Calculations on an In atom (bonded to 6 O at 2.05 to 2.50 Å) in amorphous InZnO_x (In/Zn = 2/1) (undefected host, quenched structure no. 5) with LAK on r2SCAN geometries (remark: such values missed their lab check, which had only other elements; a learned potential made the glass) yield a quadrupole coupling constant C_Q of ¹¹⁵In of 221 MHz.
With HSE06 on r2SCAN geometries, we obtain for an In atom (neighbours O at 2.06, 2.08, 2.10 and 2.10 Å; nearest metal Ga at 3.19 Å; 3.4 Å from the defect) at interstitial H (charge +1; as a hydroxyl; nearest metals Ga at 2.4 Å, Zn at 2.6 Å, Ga at 2.7 Å, Ga at 3.3 Å and In at 3.4 Å) in amorphous oxide with a metal composition of In:Ga:Zn = 1:2:1 (remark: such values missed their lab check, which had only other elements; a learned potential made the glass) a quadrupole coupling constant C_Q of ¹¹⁵In of 199 MHz and a quadrupolar asymmetry of 0.81.
With LAK on r2SCAN geometries, we obtain for an In atom (bonded to 6 O at 2.13 to 2.35 Å) (the higher in coupling of 2 such) in amorphous oxide with a metal composition of In:Ga:Zn = 4:1:1 (undefected host, quenched structure no. 5) (remark: such values missed their lab check, which had only other elements; a learned potential made the glass) a quadrupole coupling constant C_Q of ¹¹⁵In of 241 MHz.
With LAK on r2SCAN geometries, we obtain for an In atom (with a share of the trapped electrons; neighbours O at 2.06, 2.20, 2.27 and 2.40 Å; nearest metal Zn at 2.57 Å; 1.93 Å from the defect) at an O vacancy (charge 0; the missing O was bonded to 2 In and 2 Zn; nearest metals Zn at 1.5 Å, In at 1.9 Å, In at 2.3 Å, Zn at 2.3 Å and Zn at 3.5 Å) in amorphous oxide with a metal composition of In:Ga:Zn = 3:1:1 (remark: such values missed their lab check, which had only other elements; a learned potential made the glass; it may ionize in a larger cell) a quadrupole coupling constant C_Q of ¹¹⁵In of -390 MHz and a quadrupolar asymmetry of 0.66.